At the SCAN level, monoclinic AgCoP4 (space group P21/c) (remark: doubtful: it includes the strain energy of another functional's geometry) shows an enthalpy of formation of -0.1 eV/atom.

At the LDA (VWN) level, FePdCo2 (space group P4/mmm) shows a net spin moment of 1.6 μB/atom.

According to r2SCAN meta-GGA, rhombohedral Bi3Sn3Th2 (space group R-3m) (+1.5% [0001] uniaxial strain) (remark: doubtful) has a DOS near EF (about ±0.2 eV) of 0.638 states/eV per atom.

According to PET-OMAD-S+D3(BJ) (machine-learned potential), rhombohedral BiSb3Se4Te2 (space group R3m) has a bulk modulus B of 48 GPa.

According to PBE+D3(BJ), zinc-blende aluminum phosphide ((001) in-plane biaxial strain of -1.6%) has an average volume per atom of 20 Å3/atom.

At the DFT (PBEsol) level, cubic O4Rh3 (space group Fd-3m) (remark: doubtful: the gap is so narrow that the bands may be crossed or inverted) shows a calculated band gap Eg of 0.1 eV.

At the DFT (PBEsol) level, trigonal AlIn4N6Sb (space group P3m1) (at the lattice parameters of In4GaAlN6) shows a mean nearest-neighbour (NN) spacing of 2.048 Å and a mean Sb-site bond distance (CN = 4) of 2.194 Å.

According to DFT (PBEsol), orthorhombic MgO4Zn3 (space group Amm2) ((010) in-plane biaxial strain of -2.4%) has a maximum first-shell Mg–neighbour separation r_max of 1.979 Å and an out-of-plane strain normal to (010) of 2.660 %.